Calculated properties

OH-terminated amorphous InGaZnO4 (6.9 OH nm⁻²), Cl atom (bonded to Si, and to Zn of the surface) of intact adsorbed Si2Cl6, adsorption density 0.86 nm⁻²
functional: r2SCAN ΔSCF on r2SCAN+rVV10 geometries
remark: its lab check passed, but had no case like this; one small patch, and a learned potential made the glass; the surface is metastable, as it has a lower form; at best metastable, as a reacted form is lower; a bond of the surface opens
Cl 2p3/2 BE (vs. E_vac of the adsorbate-free surface, one-point calibration to experiment): 203.71 eV

the gas-phase reaction VCl → V + Cl
functional: a collision-limit estimate on r2SCAN-D4//PBE0-D3(BJ)
remark: not checked against measurements; a ground state's spin is unsure
log10 of the upper-bound first-order rate constant (s⁻¹) in the high-pressure limit at 200 °C: -38.3
log10 of the upper-bound first-order rate constant (s⁻¹) in the high-pressure limit at 300 °C: -29.0
log10 of the upper-bound first-order rate constant (s⁻¹) in the high-pressure limit at 400 °C: -22.5